triclinic Ba2CaB2Se4S2 (P-1)
functional: PBEsol
longitudinal sound speed in the polycrystalline material: 3.729 km/s
transverse elastic wave velocity in the polycrystal: 1.886 km/s
Debye temperature (elastic): 214.3 K

rhombohedral Na2CaGeCl6 (R3)
functional: LDA
direction-averaged hole mass mh (harmonic mean): 3.217 m0

RuO4 (C2/c), at 3 GPa
functional: r²SCAN+D3(BJ)
atomic volume: 13.0 A^3/atom

kesterite Cu2ZnSiTe4
functional: HSE06
calculated direct gap Eg,dir: 1.556 eV
experiment: Cu2ZnSiTe4 (stannite, I-42m): band gap 1.47 eV (300 K, direct)

MnB (Cmcm)
functional: vdW-DF-cx
DOS near EF (about ±0.2 eV): 0.597 states/eV per atom
average vF: 2.710 10⁵ m/s
degree of spin polarisation around EF: 14.65 %
largest local magnetic moment (spin contribution): 1.745 Bohr magnetons

rhombohedral Nb2AgC (R-3m)
functional: PBEsol
Debye temperature (elastic): 435.4 K

tetragonal BaMnGe (P4/nmm), at 2 GPa
functional: r2SCAN
remark: doubtful: it relaxed to a cell whose proportions differ from the given one's by over 8%
total magnetic moment per atom: 1.32 μ_B/atom

tetragonal La6Ti3O2 (I4/mmm)
functional: MACE-MPA-0 (machine-learned potential)
lowest ω_opt(Γ) (< 0 if imaginary): 22.14 1/cm

Cr5Ta (P6/mmm)
functional: PET-OMat-S (machine-learned potential)
Voigt–Reuss–Hill shear modulus: 54.35 GPa
E_Hill: 150.4 GPa
isotropic Poisson ratio (VRH): 0.384
longitudinal sound speed in the polycrystalline material: 5.603 km/s
transverse elastic wave velocity in the polycrystal: 2.435 km/s
Debye temperature (elastic): 345.5 K

tetragonal ordered Li0.5Na0.5Al0.5Ga0.5S2 (I-4)
functional: HSE06
atomic volume: 21.6 A^3/atom

rhombohedral Ga4BSb5 (R3m), on the lattice of Al4BSb5
functional: PBEsol
remark: without LO-TO splitting
highest Γ-point phonon frequency: 522 1/cm

tetragonal AgCuHgSnS4 (I-4)
functional: MACE-MPA-0 (machine-learned potential)
K0: 53 GPa

CsRb2Au3P2 (R-3m)
functional: PBEsol+D3
calculated direct gap Eg,dir: 1.169 eV

double perovskite strontium aluminum niobate
functional: r2SCAN
one-third of the trace of the high-frequency dielectric tensor: 4.237
direction-averaged n(0): 2.058
birefringence (ne − no): 0.000

orthorhombic CuGeO3 (Pmma), +1% biaxial strain in the (001) plane
functional: r²SCAN+D3(BJ)
remark: not the ground state
longest Cu bond length in the first coordination shell: 1.938 Å
out-of-plane strain ε⊥ for the (001) orientation: -1.063 %

KTlPdCl3Br (Pm)
functional: PET-OMat-S (machine-learned potential)
K0: 12 GPa

AgH3N3C3O3Cl (R3m)
functional: PBEsol
atomic volume: 13.4 A^3/atom

trigonal Zr3NbGa2C2 (P3m1), on the lattice of Zr3NbAl2C2
functional: r2SCAN
electrical resistivity at 300 K: 50.8 μΩ·cm

trigonal TiGe3C4 (P3m1)
functional: PBEsol
enthalpy of formation: 0.29 eV per atom

InAlS2 (C2/c)
functional: r2SCAN
enthalpy of formation: -0.98 eV per atom

rhombohedral pentacopper silicide (R32)
functional: SOGGA
enthalpy of formation: -0.12 eV per atom

GeSi3 (P-4m2), at 1.5 GPa
functional: PBEsol
atomic volume: 20.4 A^3/atom

rhombohedral PdAl (R-3m)
functional: r²SCAN+SOC
DOS near EF (about ±0.4 eV): 0.305 states/eV per atom

AlPS2Te2 (P1)
functional: r2SCAN
density: 3.611 g/cc
mean distance to the closest neighbouring atom: 2.243 Å
lattice parameter along the a axis: 6.019 Å
b-axis length: 6.061 Å
unit-cell parameter c: 6.092 Å
average distance between Te and its 2 nearest neighbours: 2.562 Å